A neutral H interstitial in Ta3Nb5As3P5 (Cm) (32-atom cell) was studied in HSE06 hybrid DFT, where its mean density of states in a window of roughly ±0.4 eV centred on E_F equals 0.219 states/eV per atom.
PtSnTiS6 (Cm) was studied in r2SCAN+rVV10, where its lattice constant a equals 13.28 angstrom, its unit cell dimension b equals 3.540 angstrom and its lattice parameter c equals 8.174 angstrom.
The (001) facet of potassium cyanide (KCN) (Pmmn) (10.5 Å thick film) was studied in DFT (PBEsol), where its electron affinity equals 1.76 eV.
Within HSE06 hybrid DFT, the (010) surface of ScBi3O6 (P21/c) (6.2 Å film) is found to have a calculated band gap E_g of 3.30 eV.
Within vdW-DF2, a two-dimensional (2D) nanosheet of NbZr2Te6 (C2/m) (layer number N = 1) is found to have a formation energy from the elements of -0.60 eV atom⁻¹.
The (100) facet of tetragonal strontium cobalt tungstate (8.3 Å thick film) was studied in DFT-LDA (remark: not the ground state; doubtful: it includes the strain energy of another functional's geometry), where its surface formation energy equals 1.55 J/m^2.
A W_Sc center (next to 4 Ga, 3 Pd and 1 Rh) in Ga2PdRhSc4 (R-3m) (1/16 substitution) was studied in HSE06 hybrid DFT, where its substitutional energy equals 2.55 eV.
The (110) facet of SnZnCa (F-43m) (9.3 Å thick film) was studied in r2SCAN+D3(BJ)-ATM (remark: doubtful), where its mean density of states in a window of roughly ±0.2 eV centred on E_F equals 0.085 states/eV per atom.
Within r2SCAN meta-GGA, Sn5CdSe6 (C2/m) is found to have a minimum distance between any two atoms of 2.861 angstrom.
Within DFT (PBEsol), a (110)-oriented slab of AlRh2Ta (about 10 Å thick, with tin in place of the outermost aluminum) is found to have a mean density of states in a window of roughly ±0.2 eV centred on E_F of 0.585 states/eV per atom.
An In_Ta center in anti-CdI2-type ditantalum carbide (1/18 substitution) was studied in AM05 (remark: doubtful: it includes the strain energy of another functional's geometry), where its substitutional energy equals 3.38 eV.
Within TASK, a neutral Ga_In center (next to 1 Ga and 3 Se) in AlGa2InSe4 (P3m1) (48-site supercell) is found to have a calculated width of the largest electronic gap close to E_F of 1.655 eV and a calculated E_gap (HOMO-LUMO) of 1.655 eV.
Within HSE03, the (100) facet of CaCs2Cl2I2 (I4/mmm) (8.1 Å thick film) is found to have an electron affinity of 1.50 eV.
The (110) facet of Al2AgV (P4/mmm) (5.8 Å thick film) was studied in DFT (PBEsol), where its surface formation energy equals 1.64 J/m^2.
Within rev-vdW-DF2, Hf3PtS4Te4 (P2/m) is found to have a mean density of states in a window of roughly ±0.4 eV centred on E_F of 0.292 states/eV per atom.
Within HISS, an Y_La center in LaGe2TaO8 (I-4) (1/4 substitution) is found to have a calculated width of the largest electronic gap close to E_F of 5.763 eV and a calculated E_gap (HOMO-LUMO) of 5.763 eV.